Simulation summary

PtPdAu2 (P2/m, monoclinic) by DFT (LDA) -> computed bandgap 0.00 eV